Computed values

1. MoO–acac bond cleavage in MoO(acac)*, leaving MoO* and acac*, on Mo(321), acac: acetylacetonate: r²SCAN+rVV10//rev-vdW-DF2 (remark: this method puts whole depositions too far uphill) energy of reaction with all species adsorbed separately 0.23 eV
2. Σ53 (6-41)[11-2] symmetric tilt grain boundary in fcc Rh: r2SCAN meta-GGA closest Rh-Rh approach 2.45 Å
3. 0.25 ML O(hcp)/Ru(0001)-(2×2), surface Ru atom (bonded to O and 9 Ru, and to C of the adsorbate; 1.1 Å below the adsorbate-free surface's top heavy atom) beside the adsorbed product of the step RuCp2 → C10H9Ru* + H* (RuCp2 dissociates at a C-H bond of a ring), θ = 0.99 nm⁻²: r²SCAN+rVV10 (remark: the product may have lower forms) length of the Ru–O bond 2.03 Å, shortest Ru–Ru bond 2.59 Å, maximum bond distance r_max(Ru–Ru) 2.87 Å, Ru(surface)-C(adsorbate) bond distance 2.32 Å
4. zinc blende SiGe [F-43m], Cr-for-Si substitution, ordered-alloy cell, N↑ − N↓ equivalent to 2 μB with defect charge 0 and 3 μB with defect charge -1: HSE06 + one-dimensional multiphonon theory (remark: may be a broken-symmetry spin state; from an extrapolated curve; other routes probably dominate; such values missed their lab check badly, and real capture can be far faster) hole-capture cross section of the -1 charge state at 150 K, direct multiphonon process 1.7e-23 cm², hole-capture cross section of the -1 charge state at 450 K, direct multiphonon process 4.4e-18 cm², hole capture coefficient Cp at 300 K by direct multiphonon capture, initial charge state -1 1.5e-12 cm³/s, apparent activation energy Eσ for hole capture at charge -1, from the cross-section near 300 K 0.28 eV
5. monoclinic HfO2 [P21/c], Sn-for-Hf substitution adjacent to an O monovacancy, at the O site with 3 Hf neighbors (average distance 2.08 Å), spin moment 0 μB in the +2 charge state and 1 μB in the +1 charge state, with the +2 charge state in a metastable structure: DD-r²SCAN (remark: one charge is never the lowest (negative U); such values missed their lab check) ΔE_rel at q = +2, initial geometry q = +1 1.53 eV, S (q = +2, from the q = +1 geometry) 49, effective harmonic phonon energy of the q = +2 potential energy curve in the +2/+1 configuration coordinate diagram 28 meV, ΔE_rel at q = +1, initial geometry q = +2 1.52 eV, S (q = +1, from the q = +2 geometry) 48, effective harmonic phonon energy of the q = +1 potential energy curve in the +2/+1 configuration coordinate diagram 28 meV
6. rock salt Al0.67Sc0.33N with La on 2.08% of the cation sites, stress-free, one quasi-random Al31Sc16LaN48 cell: DFT-LDA (remark: the same calculation in r2SCAN+rVV10 missed its lab check) ΔE vs. wurtzite (B4) 62.5 meV per formula unit
7. clean Ge(001)-2×1 with −3.0% in-plane biaxial strain, reaction PH3(g) → PH2* + H* (dissociative adsorption) at the two atoms of one dimer (bare Ge and bare Ge), in-plane supercell area 2.41 nm²: RPBE//r²SCAN+rVV10 (remark: not checked against measurements) adsorption energy before reaction (negative if bound) -0.38 eV, reaction energy ΔE, separated reactants → product -0.76 eV
8. MgO, Fe-for-Mg substitution, most favourable atomic arrangement for each defect charge: DD-r²SCAN (remark: the supercell may bias an open shell's anisotropy; not checked against measurements) linear strain dependence of the formation energy under in-plane biaxial tension on (001), defect charge -1, Fermi level pinned at the valence band edge -80 meV/%, first derivative of the defect formation energy with respect to tensile strain, [110] uniaxial stress, q = -1, Fermi level pinned at the top of the valence band -37 meV/%
9. α-MoSi2 [I4/mmm], Ti-for-Mo substitution: DFT (PBEsol) (remark: not checked against measurements) P_min, lowest principal value of the elastic dipole tensor Pij (P > 0 for expansion) -0.3 eV, intermediate eigenvalue of the elastic dipole tensor (positive for lattice expansion) -0.3 eV, largest principal value of the elastic dipole tensor (positive for lattice expansion) 5.9 eV
10. alpha-Ga2O3 [R-3c], Na interstitial defect: r2SCAN meta-GGA distance between Na and its nearest neighbor O in the +1 charge state 2.10 Å
11. the gas-phase reaction [MnBr2]2 → 2 MnBr2: a collision-limit estimate on ωB97M-V//PBE0-D3(BJ) (remark: not checked against measurements; spin-contaminated; a ground state's spin is unsure) log10 k∞ (s⁻¹), upper bound, 200 °C 1.8, log10 k∞ (s⁻¹), upper bound, 300 °C 4.7, log10 k∞ (s⁻¹), upper bound, 400 °C 6.7
12. pair of O-on-Se defects facing each other across a suspended 2H-WSe2 monolayer: r²SCAN+rVV10 (remark: not checked against measurements) defect formation energy in the neutral charge state, with chemical potentials set by O2 gas and solid Se -3.75 eV